Simulation summary

Fe2O3 [Pnma] was studied in r²SCAN+U, where its largest atomic moment equals 3.91 μB, its magnetisation equals 0.00 T and its lead of parallel spins over the best other order equals -254 meV per magnetic atom. Experimentally, Fe2O3 (maghemite (γ)) has a saturation magnetisation of 0.5 T. Experimentally, Fe2O3 (α, corundum, R-3c) has an ordered moment of 5 μB (for Fe).

Within r²SCAN+rVV10, CsEuI3 [Pnma] is found to have a largest atomic moment of 6.93 μB, a magnetisation of 0.34 T and a lead of parallel spins over the best other order of 0.0 meV per magnetic atom.

HgCrSiF6 [P4/m] was studied in r²SCAN+U, where its largest atomic moment equals 2.98 μB, its magnetisation equals 0.00 T and its lead of parallel spins over the best other order equals -66 meV per magnetic atom.

EuTeS3 [R3c] was studied in r²SCAN+rVV10 (remark: the magnetic order is undecided), where its largest atomic moment equals 6.77 μB, its magnetisation equals 0.59 T and its lead of parallel spins over the best other order equals 1 meV per magnetic atom.

brezinaite (Cr3S4) was studied in PBE, where its largest atomic moment equals 2.83 μB, its magnetisation equals 0.00 T, its size of the spin polarisation at Fermi level equals 0.0 % and its lead of parallel spins over the best other order equals -104 meV per magnetic atom. Experiment gives it an ordered moment of 2.3 μB (monoclinic, for Cr, neutron diffraction).

NiOsO4 [P2/c] was studied in r2SCAN, where its largest atomic moment equals 1.45 μB, its magnetisation equals 0.00 T and its size of the spin polarisation at Fermi level equals 100 %.

Within r²SCAN+U+rVV10, KFeCl4 [P1] is found to have a largest atomic moment of 3.90 μB.

Within HSE06, SrCu2ZnO4 [P4/mmm] is found to have a largest atomic moment of 0.67 μB and a magnetisation of 0.00 T.

Within r²SCAN+rVV10, Co5Se4I2 [P-4m2] is found to have a largest atomic moment of 2.34 μB and a magnetisation of 0.00 T.

Within r²SCAN+rVV10, NaMn2Cd2P3 [R3m] is found to have a largest atomic moment of 3.96 μB, a magnetisation of 0.00 T and a lead of parallel spins over the best other order of -359 meV per magnetic atom.

Within r²SCAN+rVV10, AgCr2S4 [R3m] (remark: the magnetic order is undecided) is found to have a largest atomic moment of 2.62 μB, a magnetisation of 0.47 T, a size of the spin polarisation at Fermi level of 93 % and a lead of parallel spins over the best other order of 1 meV per magnetic atom.

CsNaFe2O4 [Pma2] was studied in PBE, where its largest atomic moment equals 3.19 μB, its magnetisation equals 0.00 T and its lead of parallel spins over the best other order equals -654 meV per magnetic atom.